Simulation summary

bare In0.5Ga0.5As(110) surface, O atom (bonded to C, and to Ga of the surface) of intact adsorbed acetic acid, surface coverage 0.69 nm⁻² | r2SCAN ΔSCF on r2SCAN+rVV10 geometries (remark: its lab check passed, but had no case like this; the alloy is an ordered stand-in; less sure, as electrons probably drifted into a level that the hole pulls down) | EB(O 1s) (adsorbate-free surface E_vac = 0, calibrated to one experimental line): 537.70 eV
bare (111) surface of cubic bixbyite In2O3, O atom (bonded to H and C; donating an H bond to O) of intact adsorbed acetic acid, surface coverage 0.56 nm⁻² | r2SCAN ΔSCF on r2SCAN+rVV10 geometries (remark: at best metastable, as a reacted form is lower) | EB(O 1s) (adsorbate-free surface E_vac = 0, calibrated to one experimental line): 537.02 eV | XPS chemical shift of O 1s from the substrate component: 2.08 eV | O 1s initial-state shift vs. the substrate line: 0.02 eV | relaxation contribution to the O 1s chemical shift with respect to the substrate peak: 2.06 eV
bare rutile SnO2(110), O atom (in CHO2; bonded to C, and to Sn of the surface; one of 2 alike) of reacted HCOOH (split into CHO2 (on Sn) and H (on O)), coverage 0.78 per nm² | PBEsol ΔSCF on r2SCAN+rVV10 geometries (remark: its lab check passed, but had no case like this; other products may be lower) | EB(O 1s) (adsorbate-free surface E_vac = 0, calibrated to one experimental line): 538.77 eV | XPS chemical shift of O 1s from the substrate component: 1.94 eV
a-SiO2 between two W(110) contacts (1.8 extra O/nm²), O atom (bonded to 2 Si at 1.62 to 1.65 Å with an angle of 141°; 1.9 Å from the defect's centre; 3.3 Å into the amorphous SiO2 from the electrode's outer plane) at an O vacancy (1.7 Å into the amorphous SiO2 from the electrode's outer plane) in a stack | r2SCAN ΔSCF (remark: atoms' shifts narrowly missed their lab check; one small model of the interface; the stack has a lower, rebuilt form; the oxide's binding energies are probably too high) | O 1s XPS peak position in binding energy (EF = 0, calibrated to one measured peak): 531.95 eV
bare Ir(111) slab, O atom (bonded to 3 Ir of the surface) of the adsorbed product of the step RuO4 → RuO3* + O*, surface coverage 0.98 nm⁻² | r2SCAN ΔSCF on r2SCAN+rVV10 geometries (remark: its lab check passed, but had no case like this; the product may have lower forms) | BE(O 1s) relative to the Fermi edge with single-line experimental calibration: 530.08 eV
amorphous Al2O3 surface with OH at an areal density of 7.2 nm⁻², surface O atom (bonded to H and Al, and to Mo of the adsorbate; 0.5 Å below the adsorbate-free surface's top heavy atom) beside intact adsorbed MoCl5, surface coverage 0.90 nm⁻² | HSE06 ΔSCF on r2SCAN+rVV10 geometries (remark: its lab check passed, but had no case like this; one small patch, and a learned potential made the glass; the surface is metastable, as it has a lower form) | EB(O 1s) (adsorbate-free surface E_vac = 0, calibrated to one experimental line): 537.40 eV | XPS chemical shift of O 1s from the substrate component: 1.41 eV
monoclinic ZrO2(-111) hydroxylated to 4.5 bridged OH groups/nm², surface O atom (bonded to Zr, and to Ti of the adsorbate; 0.8 Å above the adsorbate-free surface's top heavy atom) beside the adsorbed product of the step O-H* + TiCl4 → O-TiCl3* + HCl, surface coverage 0.75 nm⁻² | r2SCAN ΔSCF on r2SCAN+rVV10 geometries (remark: its lab check passed, but had no case like this; the product may have lower forms) | EB(O 1s) (adsorbate-free surface E_vac = 0, calibrated to one experimental line): 534.89 eV | XPS chemical shift of O 1s from the substrate component: 0.23 eV | O 1s initial-state shift vs. the substrate line: 0.29 eV | relaxation contribution to the O 1s chemical shift with respect to the substrate peak: -0.06 eV
wurtzite ZnO(10-10) bearing 11.9 F per nm² after fluorination, surface O atom (bonded to 3 Zn, and to In of the adsorbate; 1.7 Å below the adsorbate-free surface's top heavy atom) beside reacted InMe3 (split into C2H6In (on F and O) and CH3 (on Zn)), surface coverage 0.75 nm⁻² | r2SCAN ΔSCF on r2SCAN+rVV10 geometries (remark: its lab check passed, but had no case like this; the surface is metastable, as it has a lower form; other products may be lower) | EB(O 1s) (adsorbate-free surface E_vac = 0, calibrated to one experimental line): 537.04 eV | XPS chemical shift of O 1s from the substrate component: -0.13 eV | O 1s initial-state shift vs. the substrate line: -0.21 eV | relaxation contribution to the O 1s chemical shift with respect to the substrate peak: 0.08 eV